First-principles data

When a short-circuited ZrN(111)/Zn0.67Mg0.33O(0001)/ZrN(111) capacitor with a wurtzite film and N-terminated electrodes (8-cation-layer film, minority cations ordered in zigzag chains, rocksalt ZrN electrodes strained to the film lattice, monodomain with sharp interfaces, at the contact where P points away from the electrode) is calculated with r2SCAN+rVV10 (remark: not checked against measurements; an electrode reconstructed), the 2D density of O(film)···Zr(electrode) close contacts is 11.0 per nm², the shortest contact distance between film O and electrode Zr atoms is 2.24 angstrom, the mean interfacial bond length between film O and electrode Zr is 2.29 angstrom, the 2D density of Zn(film)···Zr(electrode) close contacts is 7.3 per nm², the shortest contact distance between film Zn and electrode Zr atoms is 2.96 angstrom and the mean interfacial bond length between film Zn and electrode Zr is 2.96 angstrom.